Simulation summary

1. Zn/Zr co-substituted wurtzite GaN with cation-site fractions of 25% Zn and 25% Zr, fully relaxed, single Ga24Zn12Zr12N48 SQS: r²SCAN (remark: not checked against measurements) lattice constant a 3.325 Å, lattice constant c 5.217 Å
2. layered hexagonal AlN alloyed with Sc (45.8% of the cation sublattice), flat layers imposed, fully relaxed, single Al26Sc22N48 SQS: r²SCAN lattice constant a 3.487 Å, lattice constant c 4.334 Å